Calculated properties

Calculations on Ca4BiSbI2 in P2/m with r²SCAN+rVV10 yield an effective mass of electrons at an angle of 14° to the crystallographic c axis of 0.40 m0, an effective electron mass in the b direction of 0.41 m0 and an electron effective mass at 14° from the normal to the bc plane of 0.45 m0. Calculations on Br1 Cd1 I1 in #156 with r²SCAN+rVV10 yield a basal-plane hole effective mass of 0.87 m0 and a m_h* (∥ c) of 17 m0. With r²SCAN, we obtain for Ga2 Mg3 Pd1 Y3 in #189 a bulk modulus B_0 of 68 GPa. Calculations on Cu2 Ge1 S4 Sr1 in #154 with r²SCAN yield an average partial charge on strontium by Bader partitioning of 1.58 e, an average partial charge on copper by Bader partitioning of 0.50 e, an average partial charge on germanium by Bader partitioning of 1.38 e and an average partial charge on sulfur by Bader partitioning of -0.99 e. With r²SCAN, we obtain for Ir1 O3 Sr2 in #71 a modulus of elasticity in shear of 68.1 GPa, a modulus of elasticity of 172 GPa, a Poisson ratio of 0.26, a crystallographic density D_x of 7.59 g/cm3, a hydrostatic bulk modulus of 111 GPa and a universal elastic anisotropy index of 1.3. Calculations on Ag1 Al4 La5 in #123 with r²SCAN yield a resistivity–mean free path product along the worst axis of 55.6 ×10⁻¹⁶ Ω m². Calculations on CuAg2Au2Zn in Pmc21 with r²SCAN yield a magnitude of the Zn quadrupole coupling constant of 4.63 MHz and a max. NQR freq. (Zn) of 1.38 MHz. Calculations on Ga1 Sc2 Sn3 in #141 with r²SCAN yield a modulus of elasticity in shear of 45.6 GPa, a modulus of elasticity of 113 GPa, a Poisson ratio of 0.24, a crystallographic density D_x of 6.47 g/cm3, a hydrostatic bulk modulus of 70.9 GPa and a universal elastic anisotropy index of 0.50.